Simulation summary

[HSE06] Mg₂TiIr₅B₂ (P4/mbm), carbon at the boron position, site fraction 1/8: mean density of states in a window of roughly ±0.4 eV centred on EF = 0.144 states/eV per atom
[HSE06] CsCl-type FeSi: calculated bandgap = 0.00 eV [experiment: FeSi (ε, B20, P213): band gap = 0.06 eV]
[PBEsol] Ti₄VAl₂C₃ (R-3m), boron at the carbon position (next to 3 Ti and 3 V), site fraction 1/12: ΔE_sub = 0.99 eV
[r²SCAN] Mg₂GeO₄(010) surface (Pbam), slab thickness = 9.0 Å: surface energy per unit area = 1.43 J m⁻²
[HISS] AgH₃NBr(010) surface (P2₁/m), slab thickness = 11.8 Å: CBM depth below vacuum = 2.12 eV
[SOGGA] TiIr₂Ga (I4/mmm): mean density of states in a window of roughly ±0.4 eV centred on EF = 0.277 states/eV per atom
[HISS] Nb2VAu (P4/mmm), (110) surface, 11.4 Å film (remark: doubtful): mean density of states in a window of roughly ±0.2 eV centred on EF = 0.610 states/eV per atom
[r²SCAN] Al2PSb (I-42d), (110) surface, 4.1 Å film: surface energy per unit area = 0.63 J m⁻²
[PBEsol+DMFT] Ti₃CrRu₄(110) surface (P4/mmm), slab thickness = 4.3 Å: largest long-lived d-shell local moment in the paramagnetic state = 3.308 μB, maximum equal-time d-shell moment = 3.627 μB
[HSE06] Pd₆NiIn₅(001) surface (Immm), slab thickness = 12.9 Å (remark: doubtful: it includes the strain energy of another functional's geometry): surface energy per unit area = 0.85 J m⁻²
[PET-OMat-S (machine-learned potential)] Hf₂IrPd(001) surface (Cmcm), slab thickness = 8.6 Å: surface energy per unit area = 1.62 J m⁻²
[PBEsol] Ti₄InSnC₂ (P-6m2), neutral missing tin atom, 32-atom supercell, elemental reference states: defect formation energy = 2.09 eV
[SCAN+rVV10] TiPdZnAl (F-43m), neutral titanium antisite on the palladium site, 32-atom simulation cell: mean density of states in a window of roughly ±0.4 eV centred on EF = 0.447 states/eV per atom
[AM05] La3Au2Ag3 (P-62m), neutral H interstitial, 24-atom cell, from the pure elements (remark: doubtful: it includes the strain energy of another functional's geometry): defect formation energy = -0.53 eV
[DD-RSH-CAM] spinel Ni₂GeO₄, tantalum at the nickel position, site fraction 1/8 (remark: doubtful: the moment doesn't fit the electron count, so bands are partly filled on this k-mesh): calculated largest Eg near the Fermi energy = 0.434 eV, calculated energy separation between the highest filled and lowest empty states = 0.000 eV, cell spin magnetic moment = 12.5 μB, maximum site-projected spin moment = 1.841 μB
[PBEsol] TiNbCo₅Al (P4/mmm), neutral aluminum antisite on the cobalt site (next to 8 Co and 4 Nb), 32-atom supercell, elemental reference states: defect formation energy = -0.76 eV
[BEEF-vdW] Eu₃Cu₂Zn₂P₄ (P-3m1): mean density of states in a window of roughly ±0.4 eV centred on EF = 1.500 states/eV per atom, electron spin polarization in an energy window around EF = 97.18 %, maximum site-projected spin moment = 6.584 μB
[PBEsol] C40 WSi₂, copper at the tungsten position, site fraction 1/9: ΔE_sub = 2.64 eV
[SCAN+rVV10] Ag₃Cu₄ (R3), lithium at the copper position (site 1 of 2), dopant: Li, 25%: mean density of states in a window of roughly ±0.4 eV centred on EF = 0.265 states/eV per atom
[HSE06] CuAgZnSnS₄ (P2₁) (remark: doubtful: it includes the strain energy of another functional's geometry): ΔE_mix vs. Pmc21 Cu₂ZnSnS₄ and Pmc21 Ag₂ZnSnS₄ = 2.873 meV/atom
[PBEsol+SOC] Y₂Cr₃Al (R-3m): mean density of states in a window of roughly ±0.4 eV centred on EF = 1.368 states/eV per atom
[HSE06] InSb-IV (Cmcm), selenium at the antimony position (6-fold site), site fraction 1/12 (remark: doubtful): mean density of states in a window of roughly ±0.4 eV centred on EF = 0.301 states/eV per atom
[r²SCAN] VRuNiGa (I-4m2), (100) surface, 5.7 Å film: surface energy per unit area = 2.56 J m⁻²
[HSE06+D3(BJ)] KN₂O₂SF₅ (P2₁/m), hydrogen at the oxygen position (2-fold site), site fraction 1/8 (remark: doubtful: the cell isn't fully relaxed): calculated largest Eg near the Fermi energy = 2.437 eV, calculated energy separation between the highest filled and lowest empty states = 2.437 eV, cell spin magnetic moment = 1 μB, maximum site-projected spin moment = 0.327 μB
[HSE06] Zn₂SnSe₄ (I-42m), neutral missing tin atom, 35-atom supercell, elemental reference states: defect formation energy = 2.53 eV
[r²SCAN] Y2Ni2Ga (Immm), Fe substituting for Ni, 1 in 12 (remark: doubtful): cell spin magnetic moment = 2.704 μB
[r2SCAN+SOC] Rh2Pt (P-3m1), (0001) surface, 6.6 Å film: work function = 5.15 eV
[HSE06] Y₆AsSb₅ (C2/m), neutral missing antimony atom (site 1 of 3), 36-atom supercell, elemental reference states (remark: doubtful: it includes the strain energy of another functional's geometry): defect formation energy = 3.30 eV
[HSE06] YScCSe(11-20) surface (R3m), slab thickness = 8.9 Å: CBM depth below vacuum = 2.95 eV
[r²SCAN] CsTiTeSe (Cc): transverse acoustic velocity vT in polycrystalline form = 1.174 km/s, Debye temperature (elastic) = 114.6 K
[HSE06] MgHfSn₂(10-10) surface (R-3m), slab thickness = 3.8 Å: calculated bandgap = 0.00 eV
[HSE06] Ga₆N₂PAs₃ (P1), neutral interstitial oxygen, 24-atom supercell, elemental reference states (remark: doubtful: it includes the strain energy of another functional's geometry): defect formation energy = -1.45 eV